First-principles data

Calculations on the (110) face of W3Ta5 [P4/mmm, No. 123] (thickness t = 11.4 Å) with r²SCAN+SOC yield a work function Φ of 4.9 eV. With r²SCAN+SOC, we obtain for the (11-20) surface of TaAl [P63/mmc] (8.7 Å film) a work function Φ of 3.7 eV. With PBEsol, we obtain for the (010) surface of Pd3Au4 [Immm] (3.9 Å film) a work function Φ of 5.4 eV. With MS-PBEl, we obtain for a thin (110)-oriented layer of MoWNb (~8 Å thick ({10-10} of the parent hexagonal lattice)) a work function Φ of 3.9 eV.